Calculated properties

Within ωB97M-V//ωB97X-D3(BJ), the gas-phase dissociation ZnEt(OtBu)⁺ → ZnEt + OtBu⁺ (rearranged) (remark: not checked against measurements) is found to have a dissociation energy at 0 K of 0.98 eV. the gas-phase dissociation ZnEt(OtBu)⁻ → Zn(OtBu)⁻ + C2H5 was studied in ωB97M-V//ωB97X-D3(BJ) (remark: not checked against measurements; the ion is at best metastable), where its dissociation energy at 0 K equals 1.13 eV.